Calculated properties

When Fᵢ in orthorhombic silver tetrathioarsenate (space group Pmn2₁) is calculated with the study of a defect (r2SCAN, against HSE06's band edges, with one trapped carrier's self-interaction removed), the defect's formation energy in mid-gap, under the growth that favours it is 1.16 eV and the interstitial's formation energy in mid-gap, from its element is -1.70 eV.

We ran the study of a defect (r2SCAN, against HSE06's band edges, with one trapped carrier's self-interaction removed) on Na_Zn in orthorhombic S3 Sr2 Zn1 (space group Pnma) and found that its defect's formation energy in mid-gap, under the growth that favours it is 0.18 eV.

We ran the study of a defect (r2SCAN, against HSE06's band edges) on Zr on Sr's site in Sr5Ga6O14 (space group P21/c) and found that its defect's formation energy in mid-gap, under the growth that favours it is 0.69 eV.

When Ge_N in beta-trisilicon tetranitride is calculated with the study of a defect (r2SCAN, against HSE06's band edges), the defect's formation energy in mid-gap, under the growth that favours it is 5.56 eV.

When interstitial Ga in La3Cu3Bi4 (space group I-43d) is calculated with the study of a defect (r2SCAN+rVV10, against HSE06's band edges), the defect's formation energy in mid-gap, under the growth that favours it is 3.26 eV and the interstitial's formation energy in mid-gap, from its element is 2.77 eV.

When interstitial Br in GaGe2Sb (space group I-42d) is calculated with the study of a defect (r2SCAN+rVV10, against HSE06's band edges), the defect's formation energy in mid-gap, under the growth that favours it is 2.71 eV and the interstitial's formation energy in mid-gap, from its element is 1.63 eV.

When Cu_Mg in olivine-type Mg₂GeS₄ is calculated with the study of a defect (r2SCAN, against HSE06's band edges), the defect's formation energy in mid-gap, under the growth that favours it is 0.86 eV and the defect's formation energy in mid-gap on its cheapest site, under the growth that favours it is 0.86 eV.

We ran the study of a defect (r2SCAN, against HSE06's band edges) on V_O in orthorhombic silver sesquioxide (space group Fdd2) and found that its defect's formation energy in mid-gap, under the growth that favours it is 0.37 eV.

When Cuᵢ in orthorhombic ordered In₀.₅Al₀.₅N (space group Pna2₁) is calculated with the study of a defect (r2SCAN, against HSE06's band edges), the defect's formation energy in mid-gap, under the growth that favours it is 2.88 eV and the interstitial's formation energy in mid-gap, from its element is 2.65 eV.

When Fᵢ in tetragonal Al2 Bi1 P1 (space group I4̄2d) is calculated with the study of a defect (r2SCAN+rVV10, against HSE06's band edges), the defect's formation energy in mid-gap, under the growth that favours it is 1.41 eV and the interstitial's formation energy in mid-gap, from its element is -3.80 eV.

We ran the study of a defect (r2SCAN, against HSE06's band edges) on Cuᵢ in monoclinic Ca4 Ge1 N4 (space group P2₁/c) and found that its defect's formation energy in mid-gap, under the growth that favours it is 1.52 eV and its interstitial's formation energy in mid-gap, from its element is 1.52 eV.

We ran the study of a defect (r2SCAN, against HSE06's band edges) on Liᵢ in pyrochlore cadmium pyrotantalate and found that its defect's formation energy in mid-gap, under the growth that favours it is -0.47 eV and its interstitial's formation energy in mid-gap, from its element is -2.69 eV.

We ran the study of a defect (r2SCAN, against HSE06's band edges) on Cl_N in hexagonal molybdenum dinitride (space group P6̄m2) and found that its defect's formation energy in mid-gap, under the growth that favours it is 6.98 eV.

When Zn_Ga in orthorhombic ordered GaAl₂O₅ (space group Pnnm) is calculated with the study of a defect (r2SCAN, against HSE06's band edges, with one trapped carrier's self-interaction removed), the defect's formation energy in mid-gap, under the growth that favours it is 0.53 eV.

When P on S's site in CuBe2GaS4 (space group I-42m) is calculated with the study of a defect (r2SCAN, against HSE06's band edges), the defect's formation energy in mid-gap, under the growth that favours it is 0.80 eV.

When Cu on Mg's site in Mg2Cd3Se5 (space group I-4m2) is calculated with the study of a defect (r2SCAN+rVV10, against HSE06's band edges, with one trapped carrier's self-interaction removed), the defect's formation energy in mid-gap, under the growth that favours it is 0.32 eV.